First-principles data

Compound	Space group	System	Method	Remark	Result
bcc W(111) on top of orthorhombic TiGe2(010)	-	-	r²SCAN+rVV10	-	work of separation W_sep 4.14 J m⁻²; minimum distance across the interface d_min 2.50 Å; CPD -0.366 eV
cubic Fe(111) on top of D03 Fe3Si(111), fit 2	-	-	r²SCAN+rVV10	-	work of separation W_sep 6.48 J m⁻²; minimum distance across the interface d_min 2.42 Å; CPD -0.00531 eV
TlY2Ta3O12	P2/c, no. 13	-	r2SCAN	-	volumetric mass density 8.18 g/cc; signed distance to the hull of all other phases (positive above) 9 meV per atom; cohesive energy 6.88 eV/atom
P63/mmc Na3As(0001) on P63/mmc Na3P(0001)	-	-	r²SCAN+rVV10 with HSE06 band edges	-	barrier height for holes going from the film to the substrate 0.266 eV; barrier height for electrons going from the substrate to the film -0.175 eV
Sr7In3O2	Cmmm	(041) surface	r2SCAN	-	specific surface energy 0.66 J m⁻²
CuAlO2(01−12) (delafossite structure) covered by Os(0001)	-	-	r²SCAN+rVV10	this method failed a lab check: a work of adhesion's change between two substrates	work of separation W_sep 1.56 J m⁻²; work of adhesion Wad (at most 2γ_metal) 1.56 J m⁻²; contact angle θ 125 deg
Nb2Ru2Ir	P4/m	-	r2SCAN	-	V/N 15.4 A^3/atom
Mg6CdZnO8	P4/mmm	-	r2SCAN	-	bulk modulus B 165 GPa
hexagonal MoS2(0001) on an orthorhombic BaI2(100) substrate	-	-	r²SCAN+rVV10 with HSE06 band edges	-	barrier height for holes going from the film to the substrate 1.25 eV; barrier height for electrons going from the substrate to the film -1.20 eV
In0.875Ga0.125As0.4375P0.5625–InAs1−xPx (x = 0.875) heterointerface grown on InP(001)	-	-	HSE06 + spin-orbit coupling	-	barrier height for electrons going from the first layer to the second layer 0.137 eV; barrier height for holes going from the first layer to the second layer 0.158 eV; calculated energy gap of the first layer 0.939 eV; calculated energy gap of the second layer 1.23 eV
rhombohedral BaTiF6(10-10) on top of orthorhombic YF3(101)	-	-	r²SCAN+rVV10	-	work of separation W_sep 0.399 J m⁻²; minimum distance across the interface d_min 2.47 Å; dipole potential step across the interface -0.476 eV
GaAs1−xSbx (x = 0.6875)–In0.0625Al0.875Ga0.0625As heterointerface grown on In0.2325Ga0.7675As(001)	-	-	HSE06 + spin-orbit coupling	-	barrier height for electrons going from the first layer to the second layer -0.0832 eV; barrier height for holes going from the first layer to the second layer 1.22 eV; calculated energy gap of the first layer 0.731 eV; calculated energy gap of the second layer 1.87 eV
BeGa2GeN4	Pmn2_1, no. 31	-	r²SCAN+rVV10	-	formation energy per atom -0.74 eV/atom
InAs1−xPx (x = 0.75)–InxGa1−xSb (x = 0.5625) heterointerface grown on Al0.25Ga0.75Sb(110)	-	-	HSE06 + spin-orbit coupling	-	barrier height for electrons going from the first layer to the second layer 0.676 eV; calculated energy gap of the first layer 0.598 eV
CuAl2SiBS7	P3_1, no. 144	-	r2SCAN	-	bulk modulus B 48 GPa
Hg0.4375Zn0.5625S0.25Te0.75–MgS heterointerface grown on Zn0.52Cd0.48Se(001)	-	-	HSE06 + spin-orbit coupling	-	barrier height for electrons going from the first layer to the second layer 1.31 eV; barrier height for holes going from the first layer to the second layer 2.39 eV; calculated energy gap of the first layer 0.589 eV; calculated energy gap of the second layer 4.29 eV